{"compound": "As2O3Zr3", "space_group": "Cmcm, no. 63", "method": "r²SCAN", "ρ [g cm⁻³]": 5.277, "mean nearest-neighbor separation [Å]": 2.207, "a-axis lattice constant [Å]": 5.274, "lattice parameter b [Å]": 10.59, "c [Å]": 10.63, "⟨dNN⟩ (As site, 4-fold coordination) [Å]": 2.676}
{"compound": "La2ZnGa3Al4 intermetallic", "space_group": "P-4m2, no. 115", "method": "r²SCAN+SOC", "theoretical VBM–CBM gap [eV]": 0.00}
{"compound": "CdTiSeO6", "space_group": "P312", "system": "on the lattice of CdTiTeO6", "method": "HSE06", "mean nearest-neighbor separation [Å]": 1.897, "⟨dNN⟩ (Se site, 6-fold coordination) [Å]": 1.811}
{"compound": "Hg4S2SeTe", "space_group": "I-4, no. 82", "method": "r²SCAN", "ρ [g cm⁻³]": 7.660, "mean nearest-neighbor separation [Å]": 2.622, "a-axis lattice constant [Å]": 6.158, "c [Å]": 12.27, "⟨dNN⟩ (Hg site, 4-fold coordination) [Å]": 2.666}
{"compound": "PbNb2O6 (lead niobium oxide)", "space_group": "C2/m, no. 12", "system": "under biaxial strain of +3% in the (001) plane", "method": "HSE06", "lowest optical phonon frequency at Γ (imaginary shown as negative) [1/cm]": 38.53}
{"compound": "Ir4In4AlB (iridium indium aluminum boride)", "space_group": "C2/m, no. 12", "method": "r²SCAN", "N(E) within ~0.4 eV of EF [states/eV per atom]": 0.326, "maximum zone-centre phonon frequency ω_max of the modelled cell [1/cm]": 660.0}
{"compound": "RbMgTlF4 (rubidium magnesium thallium fluoride)", "space_group": "I4mm, no. 107", "system": "under biaxial strain of +1.2% in the (001) plane", "method": "r²SCAN+D4", "remark": "without LO-TO splitting", "highest phonon wavenumber at q = 0 (without LO–TO splitting) [1/cm]": 459}
{"compound": "La2GaNiO6 (lanthanum gallium nickel oxide)", "space_group": "R-3, no. 148", "method": "PBEsol", "E_f [eV per atom]": -2.47}